Simulation summary

HSE06 gives Al$_{2}$CuAsSe$_{2}$ (space group I$\bar{4}$m2) a high-frequency dielectric constant of 6.85, an optical refractive index of 2.62, a n$_{max}$ − n$_{min}$ of 0.020, an optical reflectivity at photon energies below E$_{g}$ of 0.200 and a clamped-ion polarisability of 20.9 Å³ per formula unit.

r²SCAN predicts that melilite-type Be$_{2}$Y$_{2}$GeO$_{7}$ has a high-frequency dielectric constant of 3.53, an ionic dielectric constant of 8.60, an optical refractive index of 1.88, a n$_{max}$ − n$_{min}$ of 0.040, an optical reflectivity at photon energies below E$_{g}$ of 0.093 and a clamped-ion polarisability of 14.3 Å³ per formula unit.